r2SCAN+rVV10 gives polar orthorhombic Hf0.5Zr0.5O2 (space group Pca2_1) with 3.12% of the cations replaced by Sc and 3.12% by Ta (unstressed, disorder represented by a single Hf15Zr15ScTaO64 quasirandom cell) (remark: not checked against measurements) a mean optical permittivity of 4.92.

LAK on r2SCAN geometries predicts that a Ga atom (neighbours O at 1.89, 1.92, 1.95 and 2.01 Å; H at 1.67 Å; nearest metal Ga at 3.00 Å; 1.67 Å from the defect) at interstitial H (charge -1; as H on metal; nearest metals Ga at 1.7 Å, Zn at 1.8 Å, Zn at 2.6 Å, In at 3.0 Å and Ga at 3.1 Å) in a-InGaZnO4 (cooling rate 270 K/ps) (remark: such values missed their lab check; a learned potential made the glass; usually not the lowest form at this charge) has a quadrupole coupling C_Q of ⁷¹Ga of 19.6 MHz and a field-gradient asymmetry η of 0.64.

transition-state theory on RPBE//r2SCAN+rVV10 predicts that the reaction H2S(g) → SH* + H* (dissociative adsorption) at the two atoms of one dimer (bare Ge and bare Ge) on 2×1-reconstructed Ge(001), otherwise H-terminated (2.56 nm² supercell) (remark: r2SCAN+rVV10 missed its lab check on barriers) has a log10 of the rate of crossing the barrier in s⁻¹ (from the gas at 1 Torr, per free site, 300 °C) of 1.4, a log10 of the rate of crossing the barrier in s⁻¹ (from the gas at 1 Torr, per free site, 400 °C) of 1.6, a log10 of the rate of crossing the barrier in s⁻¹ (from the gas at 1 Torr, per free site, 500 °C) of 1.7 and a log10 of the rate constant of crossing the barrier in s⁻¹ (from the adsorbed state, 300 °C) of 10.0.

HSE06-D3//r2SCAN+rVV10 gives Si2Cl6 adsorbed on hydroxylated anatase TiO2(001) with 4.7 × 10¹⁴ terminal OH per cm² (molecular adsorption, coverage 0.78 nm⁻²) (remark: not checked against measurements; the real surface's reconstruction is left out) an adsorption energy (negative if bound) of -1.19 eV.

r2SCAN+SOC + Boltzmann transport with a constant relaxation time gives La2Cu2In (space group P4/mbm) (r2SCAN structure) (remark: the same calculation in r2SCAN missed its lab check on Hall coefficients for a constant mean free path; the mean Hall coefficient's sign depends on the scattering that is assumed) an ordinary weak-field Hall coefficient at 295 K (negative if electron-like) (field along a) of -1.44 ×10⁻¹⁰ m³/C, an ordinary weak-field Hall coefficient at 295 K (negative if electron-like) (field along c) of 0.724 ×10⁻¹⁰ m³/C and an ordinary weak-field Hall coefficient at 295 K (negative if electron-like) (averaged over directions) of -0.716 ×10⁻¹⁰ m³/C.

ωB97M-V//r2SCAN+rVV10 gives the reaction N-H* + SiH3Cl → N-SiH3* + HCl on a-Si3N4 slab terminated by NH2 (4.3 nm⁻²) and NH (4.3 nm⁻²) (surface cell area 1.16 nm²) (remark: r2SCAN+rVV10 missed its lab check on barriers; its edge-sharing tetrahedra may be unusually reactive; one patch of a glass that a learned potential made; the slab has a lower form) an activation barrier (from the adsorbed state) of 0.70 eV and a transition-state energy (relative to the separated reactants) of -0.19 eV.

ωB97M-V//PBE0-D3(BJ) gives gaseous ZrMe (remark: a ground state's spin is unsure) a ground-state spin multiplicity of 2.

LAK + Boltzmann transport with a constant mean free path predicts that orthorhombic YPtSn (space group Pnma, No. 62) (r2SCAN-optimized geometry with lattice parameters b < a < c) (remark: the same calculation in r2SCAN missed its lab check; a component's sign depends on the scattering that is assumed; so anisotropic that a polycrystal's value can lie far from the mean) has an ordinary weak-field Hall coefficient at 295 K (negative if electron-like) (field along a) of 6.08 ×10⁻¹⁰ m³/C, an ordinary weak-field Hall coefficient at 295 K (negative if electron-like) (field along b) of -2.20 ×10⁻¹⁰ m³/C, an ordinary weak-field Hall coefficient at 295 K (negative if electron-like) (field along c) of 3.16 ×10⁻¹⁰ m³/C and an ordinary weak-field Hall coefficient at 295 K (negative if electron-like) (averaged over directions) of 2.35 ×10⁻¹⁰ m³/C.

r2SCAN+rVV10 gives the reaction N-H* + Hf(NMe2)4 → N-Hf(NMe2)3* + HNMe2 (Hf(NMe2)4 = tetrakis(dimethylamido)hafnium) on AlN(0001), with NH2 on three in four of the top Al atoms and NH3 on the rest (1.00 nm² cell) (remark: crowded by its periodic images; the polar slab has an unscreened field) a Bader charge of the reacting Hf atom at the transition state of 2.44 e.

ωB97M-V/SMD//B3LYP-D4 predicts that the cleavage of the Si–C bond in Si(CH2SiH3)2(OH)-CH2SiH3 (model cluster for SiC or SiCO) by aqueous OH⁻ (3 additional explicit water molecules, 1 M etchant, associative mechanism) (remark: this method missed its lab check) has a Gibbs energy barrier at 25 °C (largest rise from the reactants or any minimum reached first) of 118.5 kJ/mol, a log10 of the Eyring rate per bond in s⁻¹ (25 °C, 1 mol/L of etchant) of -8.0 and a log10 of the second-order Eyring rate constant per bond in L mol⁻¹ s⁻¹ (25 °C, dilute limit) of -7.4.

r2SCAN+rVV10 with HSE06 band edges gives antimony replacing phosphorus (SbP) in ZB InP an only stable charge of 0.00 e.

HSE06 on r2SCAN geometries gives an In atom (neighbours O at 2.04, 2.12, 2.13, 2.20 and 2.31 Å; nearest metal Zn at 3.18 Å; 4.33 Å from the defect) at interstitial H (charge 0; as H on metal; nearest metals Zn at 1.7 Å, Zn at 2.0 Å, In at 3.1 Å, Ga at 3.1 Å and Zn at 3.3 Å) in amorphous In-Ga-Zn oxide (In:Ga:Zn = 2:1:2) (remark: a learned potential made the glass; the structure isn't a minimum in HSE06; this method's Ga and In couplings were 30 to 70% too small in two measured radicals; the isotropic part lacks core polarization; this form is never the stable one in HSE06) an isotropic ¹¹⁵In hyperfine coupling of -62.3 MHz, a principal ¹¹⁵In hyperfine value (smallest in size) of -58.6 MHz, a principal ¹¹⁵In hyperfine value (middle in size) of -63.8 MHz and a principal ¹¹⁵In hyperfine value (largest in size) of -64.4 MHz.